- pseudomorphic Si0.75Ge0.25 on Si(001), Si atom (bonded to 3 Si at 2.35 to 2.40 Å; 2.1 Å from the defect's centre; 7.6 Å into the Si from the other interface) at a Si vacancy (charge -1; spin moment 1 μB; 7.5 Å into the Si from the interface) in a stack: HSE06 (remark: one small model of the interface) intrinsic-atomic-orbital (IAO) charge of Si (ground state) -0.15 e
- aqueous species Ni(C₂H₃O₂)₃(H₂O)₃⁻, octahedral, triplet, ligand bound by 3 carboxyl O; ligand, in any protonation state: acetate: ωB97M-V/SMD//B3LYP-D4 with no outer waters Wiberg bond order from Ni to the ligand's carboxyl O 0.18, Wiberg bond order from Ni to water 0.16
- a-In–Ga–Zn–O with cation ratio In:Ga:Zn = 1:3:6, Zn atom (bonded to 4 O; 2.21 Å from the defect) at an O vacancy (charge +2; the missing O was bonded to 1 In and 3 Zn; nearest metals Zn at 2.2 Å, Zn at 2.2 Å, Zn at 2.3 Å, In at 2.4 Å and Zn at 3.0 Å): r2SCAN (remark: such values missed their lab check; a learned potential made the glass; includes a lasting rearrangement of the glass) quadrupole coupling C_Q of ⁶⁷Zn 26.2 MHz, field-gradient asymmetry η 0.85
- gaseous MnCp(CO)2(N2), name: dicarbonyl(cyclopentadienyl)(dinitrogen)manganese: PBE0-D3(BJ)//ωB97X-D3(BJ) (remark: not checked against measurements; the double hybrid and the other functionals disagree) adiabatic ionization energy 7.18 eV, adiabatic electron affinity (the anion is in loosely held pieces) 0.52 eV
- reaction Ir(EtCp)(cod)* → Ir(EtCp)* + cod* on Ir(211) precovered with 7.7 NH per nm², 1.82 nm² cell, cod: 1,5-cyclooctadiene: harmonic transition-state theory on rev-vdW-DF2 (remark: this method missed its lab check on clean surfaces' barriers; the path may rise further; only an estimate, as no saddle converged; may be too fast, as any rise to the separated fragments isn't counted) log10 of the reaction probability per collision from the gas (300 °C, if the layer doesn't block it) -16.6
- amorphous oxide of In and Ga in the atomic ratio 2:1, Ga atom (bonded to 5 O; 3.35 Å from the defect) at an O vacancy holding two H (charge 0; as two H on metals; the missing O was bonded to 2 In and 2 Ga; nearest metals Ga at 2.0 Å, Ga at 2.0 Å, In at 2.6 Å, In at 2.6 Å and Ga at 3.5 Å): LAK on r2SCAN geometries (remark: such values missed their lab check; a learned potential made the glass) quadrupole coupling C_Q of ⁷¹Ga -23.5 MHz
- Ge(111), with one H on each top Ge atom, etch step (*Ge)SiH2Cl + HCl(g) → *GeH + SiH2Cl2(g) (HCl breaking the last Si-Ge back bond), 1.25 nm² cell: HSE06-D3(BJ)//r2SCAN+rVV10 (remark: r2SCAN+rVV10 missed its lab check on barriers) activation barrier (from the adsorbed state) 1.52 eV, transition-state energy (relative to the separated reactants) 1.28 eV, reverse barrier (from the adsorbed products) 1.91 eV
- formation of IrH(SiHCl₂)(acac)(cod) from Ir(acac)(cod) and SiH₂Cl₂ by gas-phase oxidative addition, acac: acetylacetonate, cod: 1,5-cyclooctadiene: ωB97X-D3(BJ) Si-H distance (broken bond, in the product) 2.53 Å, Si-H Mayer bond order (broken bond, in the product) 0.08, Ir-Si distance (new bond in the product) 2.30 Å, Ir-Si Mayer bond order (new bond in the product) 0.92, Ir-H distance (new bond in the product) 1.57 Å, Ir-H Mayer bond order (new bond in the product) 0.84
- 2H-WSe2 (P63/mmc), vacancy of W next to interstitial H, 2H polytype, at the measured lattice, charge -2, Cs but nearly C2v symmetry, local vibrational mode: the 3rd highest of 3, a bend or wag of H across its bonds to W and W: HSE06 harmonic wavenumber 820 cm-1
- pristine Pt(111), ordered monolayer of the alcohol C4H10O (R-OH → RO* + ½ H2, R = butyl), surface density 5 molecules per nm², 1 in each cell: optB88-vdW on rev-vdW-DF2 geometries (remark: not checked against measurements) reaction energy per molecule (from the uncoated surface and the gas, negative if favourable) -0.05 eV
- Si3Ge (P-4m2) with Bi on 3.12% of the Ge sites (3.8×10²⁰ cm⁻³), ordered alloy, periodic array of neutral dopants, at the undoped r2SCAN lattice, no spin-orbit coupling: HSE06 on r2SCAN geometries (remark: this method missed its lab check) optical effective mass (undoped host with as many electrons in rigid bands) 0.422 m_e, unscreened plasma energy (undoped host with as many electrons in rigid bands) 1.11 eV
- SiO₂/Si₃N₄ stack, N atom (bonded to 3 Si at 1.68 to 1.75 Å; 2.7 Å from the defect's centre; 1.4 Å into the amorphous Si3N4 from the interface) at an N dangling bond (backed by two Si) with Se in place of the N (charge -2; 3.7 Å into the amorphous Si3N4 from the interface) in a stack: PBEsol ΔSCF on HSE06 geometries (remark: atoms' shifts narrowly missed their lab check; one small model of the interface; atoms move off their sites) core-level N 1s binding-energy shift (relative to the mean line inside the amorphous Si3N4 without the defect) -2.48 eV, initial-state part of the N 1s shift (relative to the mean line inside the amorphous Si3N4 without the defect) -2.55 eV, final-state (screening) part of the N 1s shift (relative to the mean line inside the amorphous Si3N4 without the defect) 0.07 eV
- metathesis reaction InCl₃ + SiH₂I₂ → InCl₂I + SiH₂ClI in the gas phase: transition-state theory with Eckart tunneling on r2SCAN-D4//ωB97X-D3(BJ) (remark: not checked against measurements) log10 of the rate constant in cm³ molecule⁻¹ s⁻¹ (100 °C, high-pressure limit) -17.8, log10 of the rate constant in cm³ molecule⁻¹ s⁻¹ (200 °C, high-pressure limit) -17.2, log10 of the rate constant in cm³ molecule⁻¹ s⁻¹ (300 °C, high-pressure limit) -16.8, log10 of the rate constant in cm³ molecule⁻¹ s⁻¹ (400 °C, high-pressure limit) -16.5
- α-Al2O3 (R-3c), vacancy of O next to a vacancy of O, net spin 1 μB at charge +3 and 0 μB at charge +2: r2SCAN (remark: one charge is never the lowest (negative U); a lower electronic state was found; the pair isn't bound at some charges; such values missed their lab check) relaxation energy (charge +3, from the geometry of charge +2) 1.32 eV, Huang Rhys factor (charge +3, from the geometry of charge +2) 23, effective phonon energy (charge +3, along the +3/+2 configuration coordinate) 49 meV, relaxation energy (charge +2, from the geometry of charge +3) 1.32 eV, Huang Rhys factor (charge +2, from the geometry of charge +3) 21, effective phonon energy (charge +2, along the +3/+2 configuration coordinate) 52 meV
- gas-phase abstraction pathway from SiF₄ + GeH₃ to SiF₃ + GeH₃F: PW6B95-D3(BJ)//ωB97X-D3(BJ) (remark: the same calculation in ωB97M-V missed its lab check on activation energies) activation enthalpy at 298 K (from separated reactants, doublet path) 151.1 kJ/mol
- hydroxylated MgO(111), with 13.1 bridging OH per nm², after adsorbing 1.1 HCl per nm², reaction HCl(g) → HCl(surface, split or whole), 0.92 nm² cell: HSE06//r2SCAN+rVV10 (remark: not checked against measurements) mean reaction energy (from zero up to this coverage) -0.92 eV
- coherently strained Al₀.₂₅Ga₀.₇₅N on GaN(0001), Ga atom (bonded to 3 N at 1.86 to 1.87 Å; 2.4 Å from the defect's centre; 6.0 Å into the GaN from the interface at the Ga face (0001) of GaN) at an N vacancy (charge +3; 6.2 Å into the GaN from the interface at the N face (000-1) of GaN) in a stack: HSE06 ΔSCF (remark: atoms' shifts narrowly missed their lab check; one small model of the interface; the alloy is an ordered stand-in) core-level Ga 2p binding-energy shift (relative to the mean line inside the GaN without the defect) 1.96 eV
- •N≡Ga3 dangling bond with an added H, near the interface of Si₃N₄ on GaN(11̄00), 1.1 angstroms inside the GaN from interface 2: HISS (remark: one site in one model; a lower structure may be missing; not checked against measurements) passivation reaction energy (negative if exothermic) exchanging atoms with H2 molecules (Fermi level at mid-gap of GaN) -2.48 eV
- reaction of Pt(CH₃)(NH₂)(CO)₂ with NH₃ to form Pt(NH₂)₂(CO)₂ and CH₄ in the gas phase: CCSD(T)//ωB97X-D3(BJ) (remark: the same calculation in ωB97M-V missed its lab check on activation energies; its basis overbinds saddles with such heavy atoms, so the barrier is probably too low) activation enthalpy at 298 K (from separated reactants, singlet path) 213.0 kJ/mol
- second transition state in the aqueous cleavage of the Mo-N bond of MoO2(OH)-NHMoO2OH (a cluster model of the oxidised surface of a nitride of Mo) by HF2⁻, 3 further explicit waters, etchant at 1 mol/L, a path on which the metal first binds the new group; at this point: Mo-N breaks: B3LYP-D4/C-PCM Mo-N distance (bond to the leaving group) 3.438 Å, magnitude of the imaginary frequency 75 cm-1
- monoclinic ZrO2 (P21/c), C on O's site next to Mg on Zr's site, charge 0, spin 1, on the O site with 3 Zr at a mean 2.09 Å, about C1 symmetry, nucleus: O with 3 Zr at 2.15 to 2.21 Å and 1 Mg at 2.27 Å, 2.7 Å from the atom with the most spin: HSE06 principal ¹⁷O hyperfine value (smallest in size) -6.58 MHz, principal ¹⁷O hyperfine value (middle in size) -7.33 MHz, principal ¹⁷O hyperfine value (largest in size) -13.8 MHz, core-polarization part of the isotropic ¹⁷O hyperfine coupling 1.81 MHz
- cubic AlSc (Pm3̄m, No. 221), vacancy-mediated migration of Si, Si_Sc + V_Sc start, lowest-energy pair with Si on the Al site, rich limits from the elemental phases or spontaneous vacancy formation, competing phases ignored: r2SCAN (remark: this method missed its lab check; the whole cell distorts, so it may depend on the cell's size; may not be converged with the cell's size; diffusion in real samples may be far faster) activation energy of diffusion with equilibrium vacancies (Sc-rich) 2.14 eV, activation energy of diffusion with equilibrium vacancies (Al-rich) 1.16 eV
- bilayer of BiTeBr (Br-Bi-Te from the bottom) on BiTeBr (Te-Bi-Br from the bottom) sliding from AbC AcB to AbC BaC stacking, atomic planes listed from the bottom, A/B/C for anions and a/b/c for cations: LDA (remark: not checked against measurements) 2D elastic constant C11 of one layer 30.6 N/m, 2D elastic constant C12 of one layer 8.3 N/m
- a-In–Ga–Zn–O with cation ratio In:Ga:Zn = 1:4:1, O atom (bonded to 2 Ga and 1 Zn; 3.22 Å from the defect) at interstitial H (charge +1; as a hydroxyl; nearest metals Zn at 2.4 Å, Ga at 2.5 Å, Ga at 2.5 Å, In at 2.7 Å and In at 2.8 Å): r2SCAN (remark: not checked against measurements; a learned potential made the glass; without the cell's charged background, about 0.2 eV higher per unit of positive charge; with the core hole its sign may differ) initial-state O 1s binding-energy shift (relative to its element's mean in the defect-free film) -0.23 eV, initial-state O 1s binding-energy shift (relative to the same atom without the defect) 0.15 eV